Computed values

We ran HSE06 on interstitial H near the interface of Si2N2O on Si(001) (8.4 Å into the Si from interface 1, bonded to 2 Si at charge +1, bonded to 1 Si at charge -1) (remark: one site in one model; a metastable level; this method missed its lab check) and found that its E$_t$ − E$_v$ (+1/0), Si is 0.98 eV, its E$_c$ − E(+1/0), Si is 0.15 eV, its +1/0 CTL referenced to the VBM of amorphous Si$_2$N$_2$O is 2.45 eV, its (+1/0) charge transition level below the CBM of amorphous Si$_2$N$_2$O is 2.56 eV, its E$_t$ − E$_v$ (0/-1), Si is 0.69 eV and its E$_c$ − E(0/-1), Si is 0.43 eV.
We ran r2SCAN on a silicon vacancy close to the Si(001)/HfSiO$_4$ interface (0.4 Å into the Si from interface 1, the upper (001) face of Si against HfSiO4, at a site bonded to 2 O + 2 Si) (remark: one site in one model; one charge is only metastable; includes a wider rearrangement of the stack; not converged with the cell's size; the same calculation in HSE06 missed its lab check) and found that its E$_t$ − E$_v$ (0/-1), Si is 1.15 eV and its E$_t$ − E$_v$ (0/-2), Si is 0.89 eV.
We ran TASK on a V_Si-2H complex near the HfO$_2$/Si(001) interface (3.1 Å into the Si from interface 1, the upper (001) face of Si against HfO2) (remark: one site in one model; one charge is only metastable; the passivant doesn't stay bonded at the defect; includes a wider rearrangement of the stack; its depth differs with its charge; the same calculation in HSE06 missed its lab check) and found that its E$_t$ − E$_v$ (+3/+2), Si is 1.17 eV and its E$_t$ − E$_v$ (+2/+1), Si is -1.36 eV.
When a normal near-interfacial Si-Si bond (N added) in SiO$_2$-on-Si(001) model 2 (1.9 Å into the Si from interface 1) is calculated with HSE06 (remark: one site in one model; its rebonding leaves an atom further out short of a bond; this method missed its lab check), the E$_t$ − E$_v$ (0/-1), Si is 1.09 eV.